rev-vdW-DF2 gives the band of the scissor of CH2 bonded to two C (mixed with the bend of CH bonded to two C and Ir; C-C stretch of CH bonded to two C and Ir; 3 modes per cell) at the reacting site after the step O-H* + Ir(MeCp)(chd) → O-Ir(chd)* + MeCpH (chd = 1,3-cyclohexadiene) on α-cristobalite SiO2(101) with 4.9 single silanols per nm² (1.6 nm² cell) (remark: such values missed their lab check in r2SCAN+rVV10; the product may have lower forms) a harmonic freq. (intensity-weighted avg.) of 1424 cm⁻¹.
r²SCAN+rVV10 predicts that the band of the Si-N stretch of NH2 bonded to Hf and Si (mixed with the Si-N stretch of NH bonded to Hf and Si; symmetric Si-N stretch of N bonded to Hf and two Si; the higher in wavenumber of 2 such; 2 modes per cell) at the reacting site after the step N-H* + N-HfCl3* → (N)2HfCl2* + HCl (earlier: HfCl4 binds at N-H and loses Cl as HCl) on β-Si3N4(0001) with surface densities of 6.0 nm⁻² for NH2 and 6.0 nm⁻² for NH (computational cell 1.5 nm² in area) (remark: such values missed their lab check in r2SCAN+rVV10; the product may have lower forms) has a harmonic freq. (intensity-weighted avg.) of 817 cm⁻¹ and a harmonic vibrational frequency upon H-to-D isotopic substitution of 801 cm⁻¹.
rev-vdW-DF2 predicts that the band of the symmetric C-H stretch of CH3 bonded to Si (one mode per cell) at the reacting site after the step SiH3CH3(g) → SiH3* + CH3* (at two bonded surface atoms (bare Si and bare Si)) on otherwise hydrogen-covered silicon (110) face (computational cell 1.3 nm² in area) (remark: the product may have lower forms) has an ω_harm of 2933 cm⁻¹.